With HISS, we obtain for a near-interface oxygen interstitial in SiO₂/4H-SiC(11̄00) (depth 0.1 Å in amorphous SiO₂ measured from interface 2, bonds to 1 C and 2 Si in the +2 charge state and to 2 Si in the -2 state) (remark: one site in one model; the same calculation in HSE06 missed its lab check) an effective correlation energy U (charge +1) of 0.94 eV. Calculations on V_Ga close to the coherent Al₀.₅Ga₀.₅N/GaN(0001) heterointerface, Al₀.₅Ga₀.₅N strained to GaN (3.6 Å into the GaN from interface 1 (Ga-face (0001) GaN against Al₀.₅Ga₀.₅N), site bonded to 4 N) with r2SCAN (remark: one site in one model; a broken-symmetry spin state; the same calculation in HSE06 missed its lab check) yield an effective correlation energy U (charge 0) of 0.88 eV.